DFT results

Crystal  Space group  System  Theory  Result
monoclinic lutetium selenide Lu$_{6}$Se$_{5}$  #12  +1.6% (001) biaxial strain  r²SCAN  electronic density of states near the Fermi level (within about 0.4 eV) 0.537 states/eV per atom; energy difference ΔE with respect to the unstrained lattice 4.128 meV/atom; average of the two in-plane principal stresses (tension taken as positive) 1.819 GPa
rhombohedral SrGeBr$_{6}$  #166  -  GGA-PBEsol  m$_{h}$* (harmonic average over directions) 2.127 m₀; elastic stiffness constant C$_{11}$ 7.05 GPa; elastic stiffness constant C$_{12}$ 3.31 GPa; elastic stiffness constant C$_{13}$ 8.58 GPa; elastic stiffness constant C$_{33}$ 50.14 GPa
monoclinic copper vanadium selenide CuV$_{2}$Se$_{4}$  #12  -  r²SCAN  average Cu-site bond length (6 nearest neighbors) 2.580 Å
rhombohedral molybdenum bismuth fluoride MoBiF$_{6}$  #148  -  mBJ  net magnetic moment μ 0.4 Bohr magnetons per atom
trigonal barium niobium iron sulfide Ba$_{3}$NbFe$_{2}$S$_{9}$  #164  -  r²SCAN  enthalpy of formation -1.4 eV per atom
PdPtSe2O6  P-1  -2% uniaxial strain along [001]  rSCAN  m$_{h}$* (harmonic average over directions) 2.150 m₀
monoclinic SnSTe  #10  -  DFT-LDA  atomic volume 26 Å³/atom
orthorhombic Ru$_{3}$CuZn$_{4}$ intermetallic  #63  -  PET-OMat-S (machine-learned potential)  Hill shear modulus 38.02 GPa; VRH Young's modulus 105.6 GPa; ν (Hill average) 0.389; aggregate compressional wave velocity V$_{P}$ 4.676 km s⁻¹; transverse sound velocity v$_{t}$ of the polycrystalline aggregate 1.995 km s⁻¹; elastic Debye temperature θ$_{D}$ 280.9 K